Computed values

[r²SCAN] La3Ni4Al2 (space group C2/m), (001) surface, ending in La over Ni: Δz of surface La (positive away from the slab center) = 0.07 angstrom
[r2SCAN+rVV10] SnGe4Te5 (space group Immm), (001) surface, ending in half a plane of SnTe over Ge: Δz of surface Sn (positive away from the slab center) = -0.22 angstrom, Δz of surface Te (positive away from the slab center) = -0.11 angstrom
[r²SCAN] Na4UO5 (space group I4/m), (110) face, top layer Na, then O: Δz of surface Na (positive away from the slab center) = -0.14 angstrom
[r²SCAN] NaCl-type TmN, (110) face, top layer a half layer of TmN, then TmN: Δz of surface Tm (positive away from the slab center) = -0.20 angstrom, Δz of surface N (positive away from the slab center) = -0.23 angstrom